Simulation summary

compound & space group & case & method & ΔE vs. the undeformed cell [meV atom⁻¹] & half-trace of the in-plane stress tensor (compression negative) [GPa] \\
\hline
B20 CoSi & - & +3% (001) biaxial strain & PET-MAD-S 1.6 (machine-learned potential) & 22.16 & 10.64 \\
ordered In0.5Ga0.5N & R3m, rhombohedral & +2.25% (0001) biaxial strain & revPBE+D3 & 11.27 & 5.537 \\